{"compound": "manganese", "space_group": "Fm-3m", "system": "at 6 GPa", "method": "PBEsol", "remark": "doubtful", "enthalpy relative to the bcc phase [meV atom⁻¹]": -84.88}